Simulation summary

| Crystal | Space group | Case | Theory | net magnetization [μB/atom] |
|---|---|---|---|---|
| cubic CrGa | Fd3̄m | - | mBEEF | 0.0 |
| orthorhombic Co₃Ga | Immm | - | TASK | 1.3 |
| tetragonal Zr₂CoNiPb₂ | P4̄m2 | - | DFT (LDA) | 0.0 |
| FeCo3 | P-6m2 | - | WC | 1.7 |
| Fe3CoMn2 | C2/m | +1.6% biaxial strain in the (001) plane | HSEsol | 2.9 |
| orthorhombic Mn₃Sn₂ | Pnma | -2.25% (001) biaxial strain | hybrid DFT (HSE06) | 2.5 |
| tetragonal Pd₂Co₃Pt₂Ni | I4̄m2 | +1.5% biaxial (100) strain at constant perpendicular cell length | hybrid DFT (HSE06) | 1.1 |
| CuAl2-type iron distannide | - | under +4.5% shear between [100] and [001] | r2SCAN+SOC | 0.6 |